First-principles data

5-coordinate surface site on α-AlF$_3$(01$\bar{1}$2), top Al atom (originally bonded to 5 F) carrying 1 CH3CN, in-plane supercell area: 1.92 nm2 by r²SCAN+rVV10 => Bader partial charge on the aluminum atom 2.65 e, net Bader charge of all ligands 0.06 e, outward displacement of the Al atom 0.19 Å, shortest Al-surface bond distance, d$_{min}$ 1.78 Å, CN of Al to the surface (remaining bonds, excluding ligands) 5
amorphous InGaZnO_x (In/Ga/Zn molar ratio 3/1/2), In atom (bonded to 4 O and 2 H; to 5 O without the defect; 2.05 Å from the defect) at an O vacancy holding two H (charge 0; as two H on metals; the missing O was bonded to 2 In and 1 Ga; nearest metals Ga at 1.8 Å, In at 2.1 Å, In at 2.4 Å, Ga at 3.4 Å and Zn at 3.5 Å) by r2SCAN (remark: such values missed their lab check, which had only other elements; a learned potential made the glass) => C_Q(¹¹⁵In) 99 MHz, asymmetry parameter η of the electric field gradient tensor 0.33